YZrIr2Al (F222) | r2SCAN+rVV10 | electronic DOS in a window of about ±0.4 eV centered on the Fermi energy 0.668 states/eV per atom
AlB4N5 (Imm2), at 3 GPa | PET-OMat-S (machine-learned potential) | average κL at 300 K 160.3 W/(m·K) | isotropic average of the lattice thermal conductivity tensor at 300 K in the absence of isotopic disorder 180.2 W/(m·K)
ZrPtGe (F-43m), at 1.5 GPa | DD-r2SCANH | calculated E_gap 1.60 eV
HfAg2 (P6/mmm) | HSE06 | bulk modulus B0 111 GPa
Mg3HgS4 (Cmmm) | PBEsol+D3(BJ) | ΔHf -1.42 eV/atom
GeSeS (P2/m) | rVV10 | lowest Γ-point phonon frequency excluding acoustic modes (imaginary reported as negative) 75.04 1/cm
Sn3NO4F3 (R3), at 2.5 GPa | HSE06 (remark: without LO-TO splitting) | highest optical phonon frequency at Γ 1434 1/cm
Ba2AlTaO6 (Fm-3m) | B1WC | volume 12.4 Å3/atom
Ga4PAsSb2 (R3m), at 1.5 GPa | MS-PBEl | calculated E_gap 0.00 eV
TaTi4CN4 (P3m1) | HSE06 (remark: doubtful: it includes the strain energy of another functional's geometry) | ΔHf -1.22 eV/atom
Li2ZrCl6 (R-3) | HSE06+BSE | binding energy of the first direct exciton 1.901 eV | lowest dipole-allowed exciton energy 3.392 eV | BSE refractive index at 589 nm 1.946
TiSiC2 (P63mc) | PBEsol | elastic Debye temperature θD 679.8 K
RbKLi2Se2 (P4mm), +3% biaxial strain in the (110) plane | LDA | static k value 9.0
LaAg2GeSi (I4mm), +2.4% biaxial strain in the (001) plane, other dimensions held | r2SCAN | lowest Γ-point phonon frequency excluding acoustic modes (imaginary reported as negative) 63.82 1/cm
InAl4P5 (R3m), at 1.5 GPa | PET-OMAD-S (machine-learned potential) (remark: without LO-TO splitting) | highest optical phonon frequency at Γ 471 1/cm
Al2B3As3Sb2 (Imm2), at 4 GPa | HISS | volume 18.1 Å3/atom